| Compound | Symmetry | Functional | G_VRH [GPa] | Isotropic Young's modulus in the Voigt–Reuss–Hill (VRH) scheme [GPa] | Highest zone-center phonon frequency of the computed cell [cm^-1] | TaMnPt2–TaVPt2 mixing energy (I4/mmm endmembers as reference) [meV atom⁻¹] | Isotropic Poisson ratio (VRH) | Speed of sound (longitudinal, polycrystalline) [km/s] |
|---|---|---|---|---|---|---|---|---|
| Ta2MnVPt4 | Cmmm, orthorhombic | PET-OMat-S (machine-learned potential) | 112.4 | 285.4 | 238.0 | 16.76 | 0.270 | 4.577 |